[PBEsol] IrNi5 (C2/m): electronic density of states near the Fermi level (within about 0.4 eV) = 1.614 states/eV per atom, near-EF spin polarization = -25.71 %, highest spin magnetic moment among all atomic sites = 0.568 μ_B
[PBEsol] Ni2RuSi5W (C2, No. 5): electronic density of states near the Fermi level (within about 0.4 eV) = 0.372 states/eV per atom
[BEEF-vdW] IrMoV2 (Fm-3m, No. 225), W at the vanadium position, 1 in 16: electronic density of states near the Fermi level (within about 0.4 eV) = 1.239 states/eV per atom
[PBEsol+SOC] 1T-PtSe2 (P-3m1): electronic density of states near the Fermi level (within about 0.4 eV) = 0.260 states/eV per atom
[HSE06] Au2Mg4Ni (R-3m, No. 166), neutral Au-on-Mg antisite (7-fold site), 28-atom cell: electronic density of states near the Fermi level (within about 0.4 eV) = 0.288 states/eV per atom
[HSE06] PuRu2Si2 (I4/mmm, No. 139), In at the Si position, 1 in 10: electronic density of states near the Fermi level (within about 0.4 eV) = 0.402 states/eV per atom, near-EF spin polarization = 0.41 %, total spin moment per cell = 26.04 μ_B, highest spin magnetic moment among all atomic sites = 4.829 μ_B
[HSE06] Fe3Ni3PdPt (P4mm, No. 99), Cu at the Pd position, 1 in 4 (remark: doubtful: the cells may be in different spin or electronic states, so their differences needn't come from the stated change): electronic density of states near the Fermi level (within about 0.4 eV) = 0.352 states/eV per atom, near-EF spin polarization = -54.55 %, total spin moment per cell = 50.57 μ_B
[PBEsol] Ba5InSi2 (Fmmm): electronic density of states near the Fermi level (within about 0.4 eV) = 0.887 states/eV per atom
[BEEF-vdW] Fe4RhNi3 (Pmma), neutral Rh-on-Ni antisite (site 3 of 3), 32-atom cell (remark: doubtful: the cells may differ in a second way, such as a distortion that only some of them made, so their differences needn't come from the stated change): electronic density of states near the Fermi level (within about 0.4 eV) = 0.882 states/eV per atom, near-EF spin polarization = -46.04 %, total spin moment per cell = 54.95 μ_B
[HSE06] Ba3CaO9Sn2 (P-3m1, No. 164), neutral Ba monovacancy (site 2 of 2), 30-atom cell: electronic density of states near the Fermi level (within about 0.4 eV) = 0.669 states/eV per atom
[rVV10] MoNbS6W (P3m1, No. 156), neutral Nb-on-Mo antisite, 36-atom cell: electronic density of states near the Fermi level (within about 0.4 eV) = 0.371 states/eV per atom
[mBEEF] MoPd3 (I4/mmm, No. 139), neutral Mo-on-Pd antisite (site 2 of 2), 36-atom cell: electronic density of states near the Fermi level (within about 0.4 eV) = 0.782 states/eV per atom
[vdW-DF2] Ca2Ni2Zn (Immm, No. 71), neutral Ca-on-Zn antisite, 40-atom cell: electronic density of states near the Fermi level (within about 0.4 eV) = 0.515 states/eV per atom
[r²SCAN] AlGaMg6 (P4/mmm, No. 123) (remark: doubtful): electronic density of states near the Fermi level (within about 0.4 eV) = 0.350 states/eV per atom
[PBEsol] AlCuRh2 (P4/mmm, No. 123): electronic density of states near the Fermi level (within about 0.4 eV) = 0.832 states/eV per atom
[GAM] Nb2Mo3 (R-3m), neutral Nb vacancy, 35-atom cell: electronic density of states near the Fermi level (within about 0.4 eV) = 0.721 states/eV per atom
[r2SCAN+D3(BJ)] NbSn3S7Se (P3m1), As substituting for Se, 1 in 4: electronic density of states near the Fermi level (within about 0.4 eV) = 0.180 states/eV per atom
[r²SCAN] HfMoAs (P31m): electronic density of states near the Fermi level (within about 0.4 eV) = 0.404 states/eV per atom
[r2SCAN+D3(BJ)] Pt2S2SeTe (P1, No. 1): electronic density of states near the Fermi level (within about 0.4 eV) = 0.219 states/eV per atom, enthalpy of mixing ΔH_mix from the Cm end members Pt2Se3Te and Pt2S3Te = 8.310 meV/atom
[PBEsol] AgGa2La2 (C2/m, No. 12), neutral B in an interstitial position, 30-atom cell: electronic density of states near the Fermi level (within about 0.4 eV) = 0.769 states/eV per atom
[BEEF-vdW] Au3V (I4/mmm, No. 139), Ni at the Au position (site 1 of 2), 1 in 24: electronic density of states near the Fermi level (within about 0.4 eV) = 0.922 states/eV per atom, near-EF spin polarization = -2.63 %, total spin moment per cell = 0.407 μ_B, highest spin magnetic moment among all atomic sites = 2.399 μ_B
[r²SCAN] CaGa2Ni2 (I4/mmm, No. 139), neutral Ca monovacancy, 25-atom cell: electronic density of states near the Fermi level (within about 0.4 eV) = 0.581 states/eV per atom
[r2SCAN+SOC] AgCuGeTe4Zn (I-4, No. 82), Au at the Ag position, 1 in 4: electronic density of states near the Fermi level (within about 0.4 eV) = 0.139 states/eV per atom
[r²SCAN] In3BiTe4 (I4/mmm), neutral In vacancy (site 2 of 2), 32-atom cell: electronic density of states near the Fermi level (within about 0.4 eV) = 0.396 states/eV per atom
[PBEsol] L12 Pt3Ti (Pm-3m, No. 221), Gd at the Ti position, 1 in 8: electronic density of states near the Fermi level (within about 0.4 eV) = 0.532 states/eV per atom, near-EF spin polarization = 0.14 %, total spin moment per cell = 7.011 μ_B, highest spin magnetic moment among all atomic sites = 6.906 μ_B
[r²SCAN] Al3CoTi2 (P63/mmc, No. 194), Ru at the Co position, 25% Ru: electronic density of states near the Fermi level (within about 0.4 eV) = 0.656 states/eV per atom, near-EF spin polarization = 8.92 %, total spin moment per cell = 9.517 μ_B, highest spin magnetic moment among all atomic sites = 0.775 μ_B
[HSE06] D022 NbAl3 (I4/mmm), Ag substituting for Al (site 1 of 2), 1 in 27: electronic density of states near the Fermi level (within about 0.4 eV) = 0.220 states/eV per atom
[r2SCAN-L] RhPt3 (P4/mmm), under +2.4% of biaxial strain in the (001) plane: electronic density of states near the Fermi level (within about 0.4 eV) = 1.600 states/eV per atom
[r²SCAN] Al4Cu2IrNi (Cmm2, No. 35), neutral Ir-on-Cu antisite, 32-atom cell: electronic density of states near the Fermi level (within about 0.4 eV) = 0.208 states/eV per atom
[PBEsol] CoFe6Ge (R-3m, No. 166), Cr at the Fe position (next to 3 Co, 10 Fe and 1 Ge), 1 in 24 (remark: doubtful): electronic density of states near the Fermi level (within about 0.4 eV) = 0.894 states/eV per atom, near-EF spin polarization = -20.37 %, total spin moment per cell = 55.68 μ_B, highest spin magnetic moment among all atomic sites = 2.418 μ_B
[r²SCAN] Mo3Pb (Pm-3n): electronic density of states near the Fermi level (within about 0.4 eV) = 0.611 states/eV per atom
[vdW-DF3-opt1] NbSiTi (P31m, No. 157), W at the Ti position, 1 in 9: electronic density of states near the Fermi level (within about 0.4 eV) = 0.800 states/eV per atom